Formula	Symmetry	lab value	Functional	Result
tetragonal Al2Cu4TiSc	P4/mmm	-	PET-OMat-S (machine-learned potential)	Voigt–Reuss–Hill shear modulus 53.13 GPa; polycrystalline Young's modulus (Hill) 138.7 GPa; elastic stiffness c11 211.6 GPa; elastic stiffness c12 43.41 GPa; elastic stiffness c13 99.61 GPa; elastic stiffness c33 158.2 GPa
Mo	Pm-3n	Mo (Im-3m): Young's modulus = 329 GPa (fibre), Poisson's ratio = 0.307; Mo (bcc, Im-3m): shear modulus = 120 GPa	PET-OMAD-S (machine-learned potential)	Voigt–Reuss–Hill shear modulus 89.19 GPa; polycrystalline Young's modulus (Hill) 240.0 GPa; elastic stiffness c11 437.6 GPa; elastic stiffness c12 169.0 GPa; elastic stiffness c44 67.42 GPa; Poisson's ratio (Voigt–Reuss–Hill average) 0.345
cubic CdCaNaAs	F-43m	-	DFT (PBEsol)	Voigt–Reuss–Hill shear modulus 22.57 GPa; polycrystalline Young's modulus (Hill) 56.61 GPa; elastic stiffness c11 69.49 GPa; elastic stiffness c12 22.87 GPa; elastic stiffness c44 22.08 GPa; Poisson's ratio (Voigt–Reuss–Hill average) 0.254
PbMg2H6	P4/mmm	-	PET-OMAD-S (machine-learned potential)	Voigt–Reuss–Hill shear modulus 16.30 GPa; polycrystalline Young's modulus (Hill) 43.53 GPa; elastic stiffness c11 67.74 GPa; elastic stiffness c12 18.05 GPa; elastic stiffness c13 40.55 GPa; elastic stiffness c33 74.07 GPa
orthorhombic AuLuOSe	Cmme	-	DFT (PBEsol)	Voigt–Reuss–Hill shear modulus 40.13 GPa; polycrystalline Young's modulus (Hill) 105.7 GPa; Poisson's ratio (Voigt–Reuss–Hill average) 0.318; polycrystalline P-wave velocity 3.700 km s⁻¹; transverse sound velocity vt of the polycrystalline aggregate 1.913 km s⁻¹
InGaPBi	P3m1	-	WC	Voigt–Reuss–Hill shear modulus 23.60 GPa; polycrystalline Young's modulus (Hill) 61.42 GPa; elastic stiffness c11 86.22 GPa; elastic stiffness c12 40.28 GPa; elastic stiffness c13 25.96 GPa; elastic stiffness c33 106.5 GPa
trigonal Sn6SSe4Te	P3m1	-	PET-OMat-S (machine-learned potential)	Voigt–Reuss–Hill shear modulus 12.34 GPa; polycrystalline Young's modulus (Hill) 32.73 GPa; elastic stiffness c11 66.18 GPa; elastic stiffness c12 21.46 GPa; elastic stiffness c13 24.61 GPa; elastic stiffness c33 30.26 GPa
ZnZrPbO5	P-1	-	DFT (PBEsol)	Voigt–Reuss–Hill shear modulus 50.05 GPa; polycrystalline Young's modulus (Hill) 134.2 GPa; Poisson's ratio (Voigt–Reuss–Hill average) 0.340; polycrystalline P-wave velocity 5.365 km s⁻¹; transverse sound velocity vt of the polycrystalline aggregate 2.641 km s⁻¹
rhombohedral Pt3Mg2As	R-3m	-	SevenNet-0 (machine-learned potential)	Voigt–Reuss–Hill shear modulus 20.58 GPa; polycrystalline Young's modulus (Hill) 58.75 GPa; elastic stiffness c11 171.5 GPa; elastic stiffness c12 114.9 GPa; elastic stiffness c13 106.1 GPa; elastic stiffness c33 221.1 GPa
orthorhombic Al3P2As	Imm2	-	PET-MAD-S 1.6 (machine-learned potential)	Voigt–Reuss–Hill shear modulus 45.04 GPa; polycrystalline Young's modulus (Hill) 112.6 GPa; Poisson's ratio (Voigt–Reuss–Hill average) 0.250; HV (empirical estimate) 6.801 GPa; polycrystalline P-wave velocity 6.907 km s⁻¹; transverse sound velocity vt of the polycrystalline aggregate 3.988 km s⁻¹
monoclinic Ga2InBAs4	Pm	-	DFT (PBEsol)	Voigt–Reuss–Hill shear modulus 41.69 GPa; polycrystalline Young's modulus (Hill) 105.0 GPa; Poisson's ratio (Voigt–Reuss–Hill average) 0.259; HV (empirical estimate) 6.295 GPa; polycrystalline P-wave velocity 4.847 km s⁻¹; transverse sound velocity vt of the polycrystalline aggregate 2.763 km s⁻¹
tetragonal Ca4AsSeSCl	I-4m2	-	DFT-LDA	Voigt–Reuss–Hill shear modulus 36.79 GPa; polycrystalline Young's modulus (Hill) 89.64 GPa; max. Γ phonon freq. (computed cell) 239.1 cm^-1; enthalpy of mixing ΔH_mix from the I4/mmm end members Ca4AsS2Cl and Ca4AsSe2Cl 1.266 meV per atom; Poisson's ratio (Voigt–Reuss–Hill average) 0.218; polycrystalline P-wave velocity 5.528 km s⁻¹